Simulation summary

* CeFe8Ni4 (I4/mmm, tetragonal): DFT (r2SCAN) density 8.15 g/cm³, energy above competing phases 52 meV/atom, cohesive energy 4.69 eV/atom, states at Fermi level 0.72 per eV per atom
* cristobalite-type BPO4 (I-4): DFT-PBE density 2.66 g/cm³, cohesive energy 5.98 eV/atom [experimental value: density 2.802 g/cm³ (high-cristobalite type, X-ray density)]
* CuF6 (R-3, rhombohedral): DFT (r2SCAN) density 3.43 g/cm³, energy above competing phases 312 meV/atom, cohesive energy 1.97 eV/atom, states at Fermi level 0.95 per eV per atom
* Dy4N2Se3 (C2/m, monoclinic): DFT (r2SCAN) density 7.40 g/cm³, energy above competing phases -23 meV/atom